Simulation summary

Task: estimate the HSE result for Zn5BeSSe5 [Pm].
Answer: computed band gap Eg 2.76 eV